First-principles data

- CrCo4Ni (P4/mmm): DFT (r2SCAN) magnetization 1.35 T, spin polarization of the density of states at the Fermi level -30 %